DFT results

crystal; space group; theory; mean distance between the calcium site and the 4 closest atoms [Å]
Ca2Al3GaTe8; C2, monoclinic; DFT-r2SCAN; 3.166
CaCu2SiTe3S; Pc, monoclinic; DFT-r2SCAN; 3.049